{"compound": "amorphous GaZnO_x (Ga/Zn = 1/1)", "system": "O atom (bonded to 2 Ga and 1 Zn; 3.16 Å from the defect) at interstitial H (charge -1; as a hydroxyl; nearest metals Zn at 2.5 Å, Zn at 2.6 Å, Zn at 3.0 Å, Ga at 3.0 Å and Zn at 3.2 Å)", "method": "HSE06 on r²SCAN geometries", "remark": "such values missed their lab check; a learned potential made the glass; metals trap two of the electrons", "¹⁷O quadrupolar coupling constant C_Q [MHz]": 6.08}
{"compound": "TaAl3", "space_group": "I4/mmm, no. 139", "system": "D0₂₂, equal triaxial tensile loading", "method": "r2SCAN", "ΔV/V0 at an average linear strain of 0.8% [%]": 2.4, "ΔV/V0 at an average linear strain of 2% [%]": 6.1, "ΔV/V0 at an average linear strain of 4% [%]": 12.5, "ΔV/V0 at an average linear strain of 6% [%]": 19.1, "ΔV/V0 at an average linear strain of 8% [%]": 26.0, "ΔV/V0 at an average linear strain of 10% [%]": 33.1}
{"compound": "cyclo-[CH(CH2CH3)CH2CH2CH2CH2] on Al-terminated NiAl(100)", "method": "r²SCAN+rVV10//rev-vdW-DF2", "remark": "the same calculation in rev-vdW-DF2 missed its lab check", "ΔE_ads (negative for stable adsorption) [eV]": -0.53, "energy of formation from CH4(g) and H2(g) [eV]": 4.74}
{"compound": "extra oxygen atom in an interstitial position near the SiO2/SiC(1-100) boundary (4H polytype)", "system": "in 4H-SiC at 1.8 Å from interface 2, charge-dependent bonding: 1 C + 1 Si (+2), 3 Si (-2)", "method": "HISS", "remark": "one site in one model; one charge is only metastable; the same calculation in HSE06 missed its lab check", "thermodynamic transition level ε(+2/+1) relative to the 4H-SiC valence band maximum [eV]": -0.45}
{"compound": "TaN", "space_group": "P-62m", "system": "Be migration by the vacancy mechanism, on Ta's site, paired with a vacancy of Ta, rich limits set by the pure elements or spontaneous vacancies, ignoring other compounds", "method": "RPBE on r²SCAN geometries", "remark": "the same calculation in r2SCAN missed its lab check; may not be converged with the cell's size; diffusion in real samples may be far faster", "Q with thermal equilibrium vacancies (Ta-rich limit) [eV]": 6.07, "Q with thermal equilibrium vacancies (N-rich limit) [eV]": 4.10}
{"compound": "F-43m AlSb with [Ge_Sb] = 1.1×10²¹ cm⁻³ (6.25% of Sb sites)", "system": "periodically repeated neutral impurity, at the pure host's r2SCAN+rVV10 lattice constants, SOC not included", "method": "HSE06 on r²SCAN geometries", "remark": "not checked against measurements", "Fermi energy measured down from the top of the valence band in the dopant-free host with as many holes and a uniform neutralizing background [eV]": 0.280}
{"compound": "gaseous SiF3(OtBu)", "system": "name: (tert-butoxy)trifluorosilane", "method": "binary-encounter-Bethe (BEB) theory on G0W0 levels//ωB97X-D3(BJ)", "remark": "not checked against measurements", "incident electron energy at maximum ionization cross section [eV]": 90}
{"compound": "lone Ti ad-atom on W(211)", "method": "transition-state theory on RPBE with PBEsol's prefactor", "remark": "the same calculation in r2SCAN+rVV10 missed its lab check on barriers", "adatom hop rate per path along the second-easiest diffusion direction at 25 °C [s⁻¹]": 2.1e-26, "adatom hop rate per path along the second-easiest diffusion direction at 100 °C [s⁻¹]": 1.2e-18, "adatom hop rate per path along the second-easiest diffusion direction at 250 °C [s⁻¹]": 7.9e-10, "adatom hop rate per path along the second-easiest diffusion direction at 400 °C [s⁻¹]": 6.2e-05}
{"compound": "zincite (ZnO)", "system": "Zn-site Au, minimum-energy configuration at every charge state", "method": "HSE06", "remark": "not checked against measurements", "lowest eigenvalue of the elastic dipole tensor in charge state +1, with the Fermi level at the VBM (positive for lattice expansion) [eV]": 5.2, "median eigenvalue of Pij for q = +1 and EF = Ev (positive = lattice expansion) [eV]": 10.9, "largest elastic dipole eigenvalue at charge +1, Fermi energy at the valence-band maximum (positive if the lattice expands) [eV]": 17.7}
{"compound": "V_Ga near the SiO2/(1-100)-oriented GaN interface", "system": "4.3 Å from the interface 2 plane, in GaN, coordinated to 4 N", "method": "HISS", "remark": "one site in one model; the same calculation in HSE06 missed its lab check", "defect transition level (0/-1) above EV of GaN [eV]": 1.79, "defect transition level (-1/-2) above EV of GaN [eV]": 2.34, "defect transition level (-2/-3) above EV of GaN [eV]": 2.89}
{"compound": "hydroxylated α-Al2O3(0001), with 15.3 bridging OH per nm²", "system": "reaction O-H* + AlH3(NMe3) → O-AlH2(NMe3)* + H2 (first ligand exchange), 1.37 nm² cell", "method": "r²SCAN+rVV10", "final length of the Al-O bond formed in the reaction [Å]": 1.73}
{"compound": "amorphous In-Ga-Zn-O (In:Ga:Zn = 2:1:3)", "system": "In atom (bonded to 4 O; to 5 O without the defect; 2.75 Å from the defect) at an O vacancy holding one H (charge +1; as H on metal; the missing O was bonded to 4 In; nearest metals In at 2.1 Å, In at 2.2 Å, In at 2.4 Å, In at 2.7 Å and Zn at 3.0 Å)", "method": "HSE06 on r²SCAN geometries", "remark": "such values missed their lab check, which had only other elements; a learned potential made the glass", "nuclear quadrupole interaction constant C_Q(¹¹⁵In) [MHz]": -318}
{"compound": "bare GaAs(110)", "system": "surface Ga atom (bonded to 3 As, and to F of the adsorbate; 0.2 Å below the adsorbate-free surface's top heavy atom) beside reacted XeF2 (split into Xe (with no bond to the surface), F (on Ga) and F (on As)), coverage 0.74 per nm²", "method": "HSE06 ΔSCF on r²SCAN+rVV10 geometries", "remark": "its lab check passed, but had no case like this; other products may be lower", "Ga 2p3/2 BE shift from the substrate signal [eV]": -0.01}
{"compound": "2-atom palladium cluster on an unsupported MoS2 monolayer with one out of 16 upper-layer S atoms missing", "system": "most stable structure located, not reacted with the substrate", "method": "PBEsol", "remark": "the same calculation in r2SCAN+rVV10 missed its lab check; each separated part has a vacancy of its own; the flat form isn't level", "energy gain per atom on clustering of isolated adatoms (positive if clustering is favourable) [eV]": -0.87, "energy to remove one atom from the cluster as an isolated adatom [eV]": -1.74}
{"compound": "Mg diffusion along the Σ13 (320)[001] symmetric tilt grain boundary in fcc Cu", "method": "r2SCAN", "remark": "this method missed its lab check", "migration barrier of the Mg_Cu–V_Cu complex in the [001] direction [eV]": 1.27, "migration barrier of the Mg_Cu–V_Cu complex in the [2-30] direction [eV]": 1.57, "Em of the Mg interstitial/interstitialcy along [001] [eV]": 1.36, "Em of the Mg interstitial/interstitialcy along [2-30] [eV]": 2.06}
{"compound": "wurtzite GaN", "space_group": "P63mc", "system": "Ca on Ga's site next to Fe on Ga's site, charge +1, spin 5/2, about Cs symmetry, nucleus: Ga with 4 N at 1.91 to 1.96 Å, 3.23 Å from the atom with the most spin, mean of 2 alike", "method": "r²SCAN on HSE06 geometries", "remark": "the ground state is unsure; the isotropic part lacks core polarization; in a test radical the isotropic part was over 25% off the all-electron value", "⁶⁹Ga isotropic hyperfine coupling [MHz]": 13.0, "anisotropic part (A∥ − a_iso)/2 of the ⁶⁹Ga hyperfine interaction [MHz]": 1.96}
{"compound": "diamond (C)", "system": "Mg at a substitutional site adjacent to Si at a substitutional site, charge +1, spin 1/2, about Cs symmetry, nucleus: C with 4 C at 1.48 to 1.57 Å, 1.48 Å from the atom with the most spin, mean of 2 alike", "method": "PBEsol on HSE06 geometries", "remark": "probably depends on the cell's size", "A_iso(¹³C) [MHz]": -5.07, "dipolar part of the ¹³C hyperfine interaction, (A∥ − A_iso)/2 [MHz]": 2.36, "net spin within the atom's Voronoi cell [electrons]": 0.013}
{"compound": "HfO2", "space_group": "Pca21", "system": "F on O's site next to Ti on Hf's site, charge -1, spin 1, on the O site with 3 Hf at a mean 2.10 Å, about C1 symmetry, nucleus: O with 3 Hf at 2.09 to 2.18 Å and 1 Ti at 2.23 Å, 2.23 Å from the atom with the most spin", "method": "HSE06", "remark": "the electron may be partly the host's own", "a_iso(¹⁷O) [MHz]": 1.10, "axial component of the ¹⁷O hyperfine tensor, (A∥ − A_iso)/2 [MHz]": 0.85, "CQ(¹⁷O) [MHz]": -1.24, "nuclear quadrupole coupling asymmetry η": 0.78, "net spin within the atom's Voronoi cell [electrons]": 0.036, "atomic p spin population ρp (PAW sphere) [electrons]": 0.005}
{"compound": "InAl3As4", "space_group": "P-43m, no. 215", "system": "Al-site Pt, atomically ordered alloy", "method": "HSE06", "r_min(Pt–As), charge state q = -2 [Å]": 2.45, "distance of the Pt atom from the lattice site, charge -2 [Å]": 0.01}
{"compound": "GaAl3P4", "space_group": "P-43m, no. 215", "system": "Ga-site Mg, atomically ordered alloy", "method": "r2SCAN", "net atomic charge of Mg from Bader analysis, defect charge state -1 [e]": 1.61}
{"compound": "zinc-blende AlAs", "space_group": "F-43m", "system": "Be on Al's site next to interstitial H, charge 0, C3v symmetry, local vibrational mode: the 2nd highest of 5, 2-fold degenerate", "method": "r2SCAN", "KE(defect Be)/KE(mode)": 0.87, "KE(defect H)/KE(mode)": 0.04}
{"compound": "lone Y ad-atom on Al(111)", "method": "transition-state theory on r²SCAN+rVV10", "remark": "this method missed its lab check on barriers; only a scale, as the barrier is under 3 kT", "jump rate per path along the easiest diffusion direction at 400 °C [s⁻¹]": 1.2e+11}
{"compound": "gas-phase dissociative ionization e⁻ + VH(NHMe)3 → V(NHMe)3 + H⁺ + 2 e⁻", "method": "ωB97M-V//ωB97X-D3(BJ)", "remark": "not checked against measurements; unsure, as CCSD(T) disagrees", "thermochemical threshold Eth(0 K) [eV]": 15.82}
{"compound": "wurtzite AlN", "space_group": "P63mc", "system": "Hf on Al's site next to Si on Al's site, charge -1, spin 1/2, about Cs symmetry, nucleus: Si with 3 N at 1.85 to 1.87 Å and 1 Hf at 2.58 Å, part of the defect, 2.58 Å from the atom with the most spin", "method": "r²SCAN on HSE06 geometries", "net spin within the atom's Voronoi cell [electrons]": 0.158}
{"compound": "Si(100)-(2×1):Cl with one Cl per dimer Si atom", "system": "one impact of a neutral 25 eV Ne atom, incident along the surface normal, aim point 0.1 Å from the topmost Si, trajectory 0.75 Å from Cl (1.9 Å above the top) and 0.10 Å from a top Si, T = 0 K, depth measured down from the topmost host atom (negative above)", "method": "r²SCAN molecular dynamics", "remark": "one trajectory, not a mean", "change in potential energy ΔU at t = 202.9 fs [eV]": 14.47, "change in potential energy ΔU at t = 496.9 fs [eV]": 11.01}
{"compound": "reaction in water of the OH⁻ anion with the silicon nitride model compound Si(OH)3-NHSiF3 to break the Si–N bond", "system": "3 added explicit waters, c(etchant) = 1 mol/L, along the associative path", "method": "B3LYP-D4/C-PCM", "remark": "this method missed its lab check; ωB97M-V's Si-N barriers are far below those from measured etch rates", "ΔG(lower → upper point) at T = 25 °C using the barrier-determining pair from ωB97M-V [kJ mol⁻¹]": 74.0}
{"compound": "(110) SrTiO3 surface", "space_group": "Pm-3m, no. 221", "system": "cubic perovskite structure, 16.6 Å slab, relaxed in the 1×1 cell, a cut that shares one atomic plane's atoms between the two sides, with O outermost on both sides, for the Sr atom 1.04 Å below the outermost atom", "method": "r2SCAN", "remark": "in r2SCAN the structure is unstable, or nearly so, even before it's strained; may depend on the slab's thickness", "outward displacement from the ideal bulk position [Å]": 0.01, "lateral displacement relative to the bulk-terminated position [Å]": 0.03, "Bader charge [e]": 1.62, "shortest Sr-O interatomic distance [Å]": 2.506}
{"compound": "substrate-free ZrO2 film with a thickness of 8 cation layers, cut parallel to the (101) plane of the polar Pca21 crystal", "system": "polar axis [001], coverage of 4 H2O per 37 Å² on each face, with 1 H⁺ per 37 Å² shifted from the positive face to the negative face", "method": "PBEsol on r²SCAN+rVV10 geometries", "remark": "not checked against measurements; some molecules are loosely bound and turn easily; sensitive to the arrangement of H", "electron potential energy in vacuum outside the positive polar surface minus that outside the negative one [eV]": 1.09}
{"compound": "Ru at the Ta-terminated Cu(111)/B1-TaN(111) coincidence interface", "system": "A = 0.72 nm² per solute, coincidence lattice of 13:9 surface meshes, azimuthal rotation 13.9°, TaN strained by -2.3% and -2.3%", "method": "r2SCAN", "remark": "not checked against measurements; an idealized interface, with no sites tried inside the TaN; the partner has distorted; the conductor would break within itself first", "E_seg,FS (solute, bulk Cu substitutional site to TaN fracture surface, negative if bound) [eV]": -1.21}
{"compound": "InGaZnO4 (R3m) with Ge on 4% of the Zn sites (4.9×10²⁰ cm⁻³)", "system": "crystal with Ga and Zn in separate layers, periodic array of neutral dopants, at the undoped r2SCAN lattice, no spin-orbit coupling", "method": "TASK on r²SCAN geometries", "remark": "the same calculation in HSE06 missed its lab check", "calculated host band gap change from the same number of free electrons alone (jellium countercharge, no dopant atoms) [eV]": -0.027, "absorption-edge upshift ΔE (undoped host + jellium, same electron concentration n) [eV]": 1.041, "optical effective mass of the undoped host with the same number of electrons added in a jellium background [mₑ]": 0.417, "Drude plasma frequency of the pristine host with the same electron concentration and a uniform compensating background [eV]": 1.80}
{"compound": "initially unpassivated 4H-SiC(11-20) with 3.7 nm⁻² adsorbed O", "system": "reaction H2O(g) → O(surface) + H2(g), periodic surface cell, 1.07 nm² in area", "method": "r²SCAN+rVV10", "remark": "this method missed its lab check on metals; a lower structure may exist; a rebuilt layer, which a real surface needn't reach", "mean differential reaction energy over the range from zero to this coverage [eV]": -1.61}
{"compound": "one Zr atom on a free-standing 1H-MoSe2 sheet with an isolated Mo vacancy", "method": "HSE06+rVV10 on r²SCAN+rVV10 geometries", "remark": "the same calculation in r2SCAN+rVV10 missed its lab check", "E_bind at the most favourable binding site, free-atom reference, positive when bound [eV]": 13.71, "saddle-point energy for permeation relative to the free atom [eV]": -6.84, "energy at the most stable site relative to an adatom on the pristine sheet [eV]": -11.14, "energy at the through-sheet saddle point with respect to an adatom on the defect-free sheet [eV]": -4.27}